Crystal  Space group  System  Theory  Calculated width of the largest electronic gap close to EF [eV]  Calculated E_LUMO − E_HOMO [eV]
InB5Al2N8  I-4m2  neutral In-on-Al antisite defect (In_Al), 32-atom supercell  HSE06@PBE  4.005  4.005